Compound & Symmetry & Method & Calculated energy band gap [eV] \\
\hline
Ga$_{2}$Al$_{2}$S$_{2}$TeSe$_{3}$ & P1 & PBEsol+D3 & 1.8 \\